crystal  symmetry  method  result
CrScTeO₆  P3̄1c  r2SCAN+U  magnitude of the Cr spin magnetic moment with spin-orbit coupling 2.41 Bohr magnetons
NiPt8  I4/mmm  DFT (r2SCAN)  magnitude of the Ni spin magnetic moment with spin-orbit coupling 1.09 Bohr magnetons; magnitude of the Pt spin magnetic moment with spin-orbit coupling 0.18 Bohr magnetons; total spin magnetic moment with spin-orbit coupling 2.40 μB per formula unit
PtVZr₂  P4/mmm  DFT (r2SCAN)  magnitude of the V spin magnetic moment with spin-orbit coupling 1.91 Bohr magnetons
MnBiPbO₆  P3̄1c  DFT (r2SCAN)  magnitude of the Mn spin magnetic moment with spin-orbit coupling 2.43 Bohr magnetons
NpCdRa₂O₆  Fm3̄m  DFT (r2SCAN)  magnitude of the Np spin magnetic moment with spin-orbit coupling 0.95 Bohr magnetons
Sn₂CrSrF₈  Pmmm  r2SCAN+U  magnitude of the Cr spin magnetic moment with spin-orbit coupling 3.23 Bohr magnetons
PuMg₂K₃Cl₉  P3̄m1  r2SCAN+U  magnitude of the Pu spin magnetic moment with spin-orbit coupling 5.31 Bohr magnetons; total spin magnetic moment with spin-orbit coupling 5.87 μB per formula unit
SnMn₅Br₁₂  C2/m  r2SCAN+U+rVV10  magnitude of the Mn spin magnetic moment with spin-orbit coupling 4.57 Bohr magnetons; total spin magnetic moment with spin-orbit coupling 5.00 μB per formula unit
NiFe₅Ta₆  Immm  DFT (r2SCAN)  magnitude of the Ta spin magnetic moment with spin-orbit coupling 0.29 Bohr magnetons; magnitude of the Fe spin magnetic moment with spin-orbit coupling 1.68 Bohr magnetons; magnitude of the Ni spin magnetic moment with spin-orbit coupling 0.48 Bohr magnetons; total spin magnetic moment with spin-orbit coupling 4.57 μB per formula unit
CeSb3S6  P21/m  r2SCAN+rVV10  magnitude of the Ce spin magnetic moment with spin-orbit coupling 0.96 Bohr magnetons; total spin magnetic moment with spin-orbit coupling 0.98 μB per formula unit
Sn₁₂Co₄Ba  Im3̄  DFT (r2SCAN)  magnitude of the Co spin magnetic moment with spin-orbit coupling 0.91 Bohr magnetons
dicesium hexachloroplutonate  Fm3̄m  r2SCAN+rVV10  magnitude of the Pu spin magnetic moment with spin-orbit coupling 3.66 Bohr magnetons